Computed values

Q: What does GGA-PBEsol give for GeSi7C2 in Cm, monoclinic (in the SnSi7C2 lattice)?
A: The DOS within ~0.2 eV of EF is 0.057 states/eV per atom.